Within transition-state theory on optB88-vdW//r²SCAN+rVV10, the reaction [C2H3O2]* + Mo(PhEt)2 → [C2H3O2]Mo(PhEt)* + PhEt (Mo(PhEt)2 = bis(ethylbenzene)molybdenum) at a full inhibitor layer of acetic acid (bound by AcOH + OH* → C2H3O2* + H2O; 3.4 per nm²), less one molecule per cell, on amorphous SiO2 surface bearing 4.1 OH groups per nm² (1.45 nm² supercell, gas pressure 10 Pa) (remark: not checked against measurements; a structure isn't fully relaxed; from a constrained structure, not a true saddle; one patch of a glass that a learned potential made; the constraint may raise the top; the products lie above the transition state; the separated products may be too high; the slab has a lower form; with estimated vibrations) is found to have a base-10 logarithm of the per-site net rate in s⁻¹ at 150 °C, assuming no competing reactions of -14.0, a base-10 logarithm of the per-site net rate in s⁻¹ at 250 °C, assuming no competing reactions of -11.1 and a base-10 logarithm of the per-site net rate in s⁻¹ at 350 °C, assuming no competing reactions of -9.1.